{"formula": "Y8InSb3Te4", "sg": "R-3m", "xc": "r²SCAN+rVV10", "stiffness coefficient c11 [GPa]": 109, "stiffness coefficient c12 [GPa]": 32.7, "stiffness coefficient c13 [GPa]": 45.2, "stiffness coefficient c33 [GPa]": 94.2, "stiffness coefficient c44 [GPa]": 52.9, "stiffness coefficient c14 [GPa]": -19.8}
{"formula": "CaRh2Zr", "sg": "P4/mmm", "xc": "DFT (r2SCAN)", "stiffness coefficient c11 [GPa]": 190, "stiffness coefficient c12 [GPa]": 69.0, "stiffness coefficient c13 [GPa]": 83.4, "stiffness coefficient c33 [GPa]": 130, "stiffness coefficient c44 [GPa]": 39.4, "stiffness coefficient c66 [GPa]": 45.7}
{"formula": "Ba2LaMoO6", "sg": "C2/m", "xc": "r²SCAN+U", "stiffness coefficient c46 [GPa]": -3.7}
{"formula": "La2P2Pd", "sg": "P6_3/mmc", "xc": "DFT (r2SCAN)", "stiffness coefficient c11 [GPa]": 154, "stiffness coefficient c12 [GPa]": 71.7, "stiffness coefficient c13 [GPa]": 64.6, "stiffness coefficient c33 [GPa]": 136, "stiffness coefficient c44 [GPa]": 49.7}
{"formula": "C9H11NOS", "sg": "P-1", "xc": "r²SCAN+rVV10", "stiffness coefficient c11 [GPa]": 15.2, "stiffness coefficient c12 [GPa]": 9.7, "stiffness coefficient c13 [GPa]": 9.3, "stiffness coefficient c22 [GPa]": 13.3, "stiffness coefficient c23 [GPa]": 5.5, "stiffness coefficient c33 [GPa]": 29.8}
{"formula": "BaCaH2O8P2", "sg": "P2_1/c", "xc": "DFT (r2SCAN)", "stiffness coefficient c46 [GPa]": -3.9}
{"formula": "AuLa8Zn2", "sg": "C2/m", "xc": "DFT (r2SCAN)", "stiffness coefficient c46 [GPa]": -2.5}
{"formula": "Ba3GaAs", "sg": "C2/m", "xc": "r²SCAN+rVV10", "remark": "elastically unstable", "stiffness coefficient c44 [GPa]": 13.0, "stiffness coefficient c55 [GPa]": 13.4, "stiffness coefficient c66 [GPa]": 1.9, "stiffness coefficient c15 [GPa]": -7.3, "stiffness coefficient c25 [GPa]": -1.9, "stiffness coefficient c35 [GPa]": -2.3}